According to HSE06, Ag3SnF8 (C222) has a maximum absolute site-projected moment within Ag spheres of 0.48 Bohr magnetons and a maximum absolute site-projected moment within F spheres of 0.13 Bohr magnetons.
According to r2SCAN, MnNiSb6 (C2/m, #12) has a Fermi-level density of states g(E_F) in the presence of SOC of 0.45 per eV per atom.
According to r2SCAN, CuNb(PO4)2 (P21/m) has a per-atom electron population of the occupied Cu(3d) states of 9.6, a normalized first moment of the occupied Cu 3d projected density of states about the VBM of -0.90 eV, a per-atom electron population of the occupied Nb(4d) states of 2.6, a normalized first moment of the occupied Nb 4d projected density of states about the VBM of -7.15 eV, a per-atom electron population of the occupied P(3p) states of 1.0 and a normalized first moment of the occupied P 3p projected density of states about the VBM of -8.30 eV.
At the r2SCAN level, Ba4PaRu3O12 (Cm, #8) shows an electron effective mass for density of states calculations of 8.5 m₀, a 300 K effective density of conduction-band states N_C of 6.3e+20 per cm³, a gap to the next-higher conduction band in the same spin channel of 0.05 eV, an effective mass of holes of 5.2 m₀, a m*_DOS,h of 6.1 m₀ and a VB effective density of states at 300 K of 3.8e+20 per cm³.
At the r2SCAN level, Zr2PdGa3 (P63/mmc) shows a ratio of absorption cross-section to particle volume for a small sphere suspended in water at wavelengths of 400 to 700 nm of 14 μm²/μm³ and a ratio of absorption cross-section to particle volume for a small sphere suspended in water at wavelengths of 700 to 1350 nm of 5.6 μm²/μm³.
At the r²SCAN+U shifted to the HSE06 gap level, MgCoGaO4 (P4122, #91) shows a threshold energy for direct absorption of 1 per micrometer of 4.32 eV, a calculated absorption threshold measured from the band-gap energy of 0.24 eV, a threshold energy for direct absorption of 10 per micrometer of 4.71 eV, a direct absorption coefficient at 589 nm of 0.00 per μm and a maximum theoretical PV efficiency for a 0.5-micrometer-thick absorber (direct absorption only) of 0.0 %.
At the r2SCAN level, MgAg7In4 (P-1) shows an EFG V_zz (Mg) of 2.17 ×10²¹ V/m², a magnesium electric field gradient (EFG) asymmetry parameter of 0.47, a Mg quadrupolar coupling magnitude of 10.4 MHz and a max. NQR freq. (Mg) of 3.01 MHz.
At the r2SCAN level, Ca2Ag2Au15 (R-3m, #166) shows an average Ca Bader charge of 1.54 e, an average Ag Bader charge of 0.20 e and an average Au Bader charge of -0.23 e.